Calculated properties

PET-OMat-S (machine-learned potential) predicts that Ni2FeMnGe2 (P-6m2, hexagonal) (SL with (m, n) = (2, 2)) has a formation energy of -0.20 eV/atom.
GGA-PBEsol gives NbSiC2 (P63mc) a formation energy of 0.13 eV/atom.